Calculated properties

PET-MAD-S 1.6 (machine-learned potential) predicts that Mg2TiSiO6 (R3) (+1.6% (10-10) biaxial strain, out-of-plane dimension fixed) has an energy relative to the unstrained cell of 6.384 meV/atom and a mean in-plane stress, positive in tension of 6.452 GPa. PET-MAD-S 1.6+D3(BJ) (machine-learned potential) predicts that AlBN2 (R3m) (uniaxial [0001] strain of +0.5%) has an energy relative to the unstrained cell of 0.436 meV/atom and a uniaxial stress, positive in tension of 3.454 GPa. RPBE gives cubic SrTiO3 (Pm-3m) (biaxially strained by +2% in the (111) plane) an energy relative to the unstrained cell of 10.22 meV/atom and a mean in-plane stress, positive in tension of 6.290 GPa. rigid-ion Morse (force field) predicts that GeSiO4 (P21/c) (uniaxial [001] strain of +1%) has an energy relative to the unstrained cell of 0.963 meV/atom and a uniaxial stress, positive in tension of 3.542 GPa.